Simulation summary

a single Rh adatom on Si(100)-(2×1):H (1 H per Si dimer atom) was studied in HSE06+D3(BJ)//r2SCAN+rVV10 (remark: the same calculation in r2SCAN+rVV10 missed its lab check on metal adatoms; the adatom is metastable, as it's lower once it enters or rearranges the surface; it lies within the top layers, so is no ordinary adatom), where its energy of adsorption from the free atom (negative for stable adsorption) equals -4.258 eV.
Within r2SCAN on r2SCAN+rVV10 geometries, the reaction Si-O + HCl → Si-Cl + H-O of one molecule with one Si-O bond in borophosphosilicate glass (Si28B6P4O75, B:P:Si = 3:2:14) (one bond chosen as representative, 1.61 Å long, coordination 4 O at the attacked Si and 2 Si at the leaving O, angle at that O 150°) (remark: barely checked against measurements; the glass is a bond-switching model; probably about 0.2 eV too low, to judge by coupled cluster on molecules) is found to have a transition-state energy relative to the gas-phase molecule and pristine glass of 1.86 eV and an activation energy relative to the molecule's lowest-energy state next to the bond of 1.97 eV.
Within B3LYP-D4/C-PCM with 12 explicit outer waters, [Co(C2H3N3)2(H2O)4]³⁺ dissolved in water (octahedral, singlet, ligand bound by 2 ring N, protonated at ring N ×2; ligand, in any protonation state: 1,2,4-triazole) is found to have a mean length of the bonds between Co and the ligand's endocyclic N of 1.914 Å, a mean Co–O(H2O) bond length of 1.925 Å, a total number of HBs donated to the outer solvating waters of 8 and a count of accepted hydrogen bonds from outer-sphere water of 1.
the reaction CoCp(CO)2* → Co(CO)2* + (Cp)* on Si-terminated CoSi2(111) precovered with 3.4 (Cp) per nm² (A = 1.49 nm²) was studied in RPBE//rev-vdW-DF2 (remark: the barrier may be far too high, as the path may not begin at the reactant's lowest pose; the layer rearranges into a higher form than its reference, and a lower one may exist; the search may have missed a lower arrangement of the layer; DFT didn't follow the whole path), where its transition-state level on the energy profile, with the gas-phase reactant as zero equals 3.26 eV.
The reaction Si-O + NH3 → Si-NH2 + H-O of one molecule with one Si-O bond in ZrSiO4 (amorphous) (at a 1.64 Å scissile bond chosen as representative, where the attacked silicon has 4 O ligands and the leaving oxygen binds 1 Si and 2 Zr at 113° and 132° to the bond) was studied in r2SCAN+rVV10 (remark: a learned potential made the glass; other bonds change too; rough, as the saddle's unstable mode wasn't resolved), where its zero-point correction to E_TS, with the free gas and the empty glass as reference equals 0.05 eV.
Within r2SCAN with semicore states, an O atom (bonded to 1 Ga and 2 Zn at 1.84 to 1.93 Å) in amorphous Ga-Zn oxide (Ga:Zn = 2:1) (defect-free, quenched sample 8) (remark: such values missed their lab check; a learned potential made the glass) is found to have a ¹⁷O quadrupole coupling constant (C_Q) of 5.00 MHz.
Within transition-state theory on PBEsol with r2SCAN+rVV10's prefactor, one Ir adatom on the Ag(111) surface biaxially compressed by 1.5% (remark: not checked against measurements; functionals disagree on its spin; only a scale, as the barrier is under 3 kT) is found to have a k_hop per path along the easiest direction (T = 25 °C) of 1.2e+11 s⁻¹, a k_hop per path along the easiest direction (T = 100 °C) of 2e+11 s⁻¹, a k_hop per path along the easiest direction (T = 250 °C) of 3.6e+11 s⁻¹ and a k_hop per path along the easiest direction (T = 400 °C) of 5.1e+11 s⁻¹.
Within harmonic transition-state theory on RPBE//rev-vdW-DF2, CH3CH2OH* → CH3CH2O* + H* on Ru(0001) precovered with 2.9 PF3/nm² (A = 1.02 nm²) (remark: any barrier to entering the layer is left out) is found to have a decadic logarithm of the reactive sticking coefficient at 300 °C in the absence of blocking by the layer of -9.9.
the oxidative addition reaction Ir(CH2CHCH2)(CO)3 + CH3CH2I → Ir(CH2CHCH2)(C2H5)I(CO)3 in the gas phase was studied in r2SCAN-D4//ωB97X-D3(BJ) (remark: the same calculation in ωB97M-V missed its lab check on transition metals' reaction enthalpies), where its enthalpy of reaction at 298 K equals -36.4 kJ mol⁻¹.
a Ga vacancy near the HfO2/GaAs(110) interface (5.0 Å into the GaAs from interface 2, lower (110) GaAs surface against HfO2, 4 As nearest neighbours) was studied in r²SCAN (remark: one site in one model; shallow levels aren't counted; the defect moves or rebonds away from this site), where its most stable defect charge state with the Fermi energy at the valence-band maximum of GaAs equals 1 e and its equilibrium charge state with E_F at the conduction band edge of GaAs equals -3 e.
the gas-phase oxidative addition Rh(CH2CHCH2)(CO)2 + N2H4 → Rh(CH2CHCH2)(NH2)2(CO)2 was studied in CCSD(T)//ωB97X-D3(BJ) (remark: the same calculation in ωB97M-V missed its lab check on activation energies; spin-contaminated; its basis overbinds saddles with such heavy atoms, so the barrier is probably too low), where its activation enthalpy ΔH‡ at 298 K for the singlet pathway from isolated reactants equals 171.0 kJ mol⁻¹.
The band of the O-H stretch of weakly hydrogen-bonded OH bonded to Si (the lower in wavenumber of 2 such; 2 modes per cell) at the reacting site before the step O-H* + SiMe3(NC4H8) → O-SiMe2(NC4H8)* + CH4 on α-cristobalite SiO2(101) with a single-silanol density of 4.9 nm⁻² (simulation cell of 1.6 nm²) was studied in PBEsol (remark: such values missed their lab check in r2SCAN+rVV10), where its harmonic vibrational frequency (intensity-weighted average) equals 3492 1/cm.
Within r2SCAN on r2SCAN+rVV10 geometries, a Cl atom (in Cl3Ti; bonded to Ti; accepting an H bond from O) of the adsorbed product of the step O-H* + TiCl4 → O-TiCl3* + HCl on hydroxylated β-Ga2O3(010), with 5.8 terminal OH and 5.8 bridging OH per nm² (coverage 0.73 per nm²) (remark: the product may have lower forms) is found to have a Q_Bader of Cl (ground state) of -0.62 e, a Cl Bader charge (core-hole state, incl. hole charge) of 0.04 e and a number of electrons gained by the adsorbate on core-hole formation from Bader analysis, which overestimates the charge transfer of 0.25.
The N–Mg complex (N_C–Mg_C) in diamond (C) (energetically preferred configuration in each charge state) was studied in HSE06, where its (0/-1) charge transition level above the VBM at -1.5% hydrostatic volume change equals 2.147 eV, its (0/-1) charge transition level above the VBM at +1.5% hydrostatic volume change equals 2.130 eV, its (0/-1) transition level above the valence band maximum under -2% biaxial (001) in-plane strain, for the lowest-energy orientation equals 2.091 eV, its (0/-1) transition level above the valence band maximum under +2% biaxial (001) in-plane strain, for the lowest-energy orientation equals 1.934 eV, its (0/-1) charge transition level above the VBM at -1% strain under uniaxial stress along [110], most favorable defect orientation equals 2.143 eV and its (0/-1) charge transition level above the VBM at +1% strain under uniaxial stress along [110], most favorable defect orientation equals 2.096 eV.
Within r²SCAN, an O atom (bonded to 1 In and 2 Ga; to 2 Ga without the defect; 3.53 Å from the defect) at an O vacancy (charge +2; the missing O was bonded to 1 In and 2 Ga; nearest metals Ga at 2.5 Å, In at 2.7 Å, In at 3.4 Å, Ga at 3.6 Å and Ga at 3.7 Å) in amorphous In-Ga oxide (In:Ga = 1:5) (remark: not checked against measurements; a learned potential made the glass; includes a lasting rearrangement of the glass; without the cell's charged background, about 0.2 eV higher per unit of positive charge; with the core hole its sign may differ) is found to have an initial-state O 1s core-level binding energy shift relative to the O average in the defect-free film of -0.01 eV and an initial-state O 1s core-level binding energy shift relative to the same atom in the defect-free structure of -0.20 eV.
Within r2SCAN on r2SCAN+rVV10 geometries, an F atom (bonded to B) of intact adsorbed BF3 on fluorinated monoclinic HfO2(001), with 7.6 bridging F per nm² (coverage 0.95 per nm²) (remark: one of several forms of this termination; the surface is metastable, as it has a lower form) is found to have a Q_Bader of F (ground state) of -0.83 e, a F Bader charge (core-hole state, incl. hole charge) of 0.01 e and a number of electrons gained by the adsorbate on core-hole formation from Bader analysis, which overestimates the charge transfer of 0.15.